Computed values

reaction intermediate for Si–O bond cleavage by HF2⁻ in the SiO2 cluster model Si(OH)F2-OSiH3 in aqueous solution, no further explicit waters, etchant at 1 mol/L, associative path; at this point: adduct / B3LYP-D4/C-PCM / r(Si–O_leaving) 1.656 Å